At the GW (G0W0 from PBE) level, trigonal BeZnS2 (P3m1, no. 156) ((0001) in-plane biaxial strain of +1.5%) shows a calculated band gap of 4.41 eV. According to HSE06@PBE, monoclinic Mg3Cd5Te8 (Pm, no. 6) has a calculated band gap of 1.83 eV. According to DFT (LDA), monoclinic Sr2HfPbO6 (C2/m, no. 12) has a calculated band gap of 1.85 eV. According to DFT-PBEsol, β-Si3N4 (P63/m) (+3% biaxial strain in the (11-20) plane, other dimensions held) has a calculated band gap of 3.70 eV. In experiments on unstrained Si3N4 (amorphous), the band gap is 5.0 eV (approximate value). According to DFT-r2SCAN, monoclinic HfSnS2Se2 (P2/m, no. 10) ((100) in-plane biaxial strain of +3%) has a calculated band gap of 0.00 eV. According to DFT-r2SCAN, cubic NiGaAs (F-43m, no. 216) (constrained to the NiSiAs lattice) has a calculated band gap of 0.00 eV. According to HSE06@PBE, monoclinic Hf2ZrGeO8 (P2/m, no. 10) ((001) in-plane biaxial strain of -1%) has a calculated band gap of 4.46 eV. At the HSE06@PBE level, a sheet of Re3Te2Se2Br (+0.5% biaxial strain in its plane) shows a calculated band gap of 1.56 eV.